When Mn₂FeNi₂ (C2/m) is calculated with MACE-MPA-0 (machine-learned potential), the energy of mixing from Mn2Fe3 and Mn2Ni3 in the R-3m structure is 13.90 meV/atom.